Computed values

Q: What does HSE06 on r2SCAN geometries give for a Zn atom (bonded to 4 O; 2.65 Å from the defect) at an O vacancy holding two H (charge +2; as one H on metal and a hydroxyl; the missing O was bonded to 1 Ga and 3 Zn; nearest metals Zn at 1.8 Å, Zn at 1.9 Å, Zn at 2.7 Å, Ga at 3.1 Å and In at 3.4 Å) in InGaZnO4 in the amorphous phase (remark: such values missed their lab check; a learned potential made the glass)?
A: The C_Q (e²qQ/h) of ⁶⁷Zn is -23.6 MHz.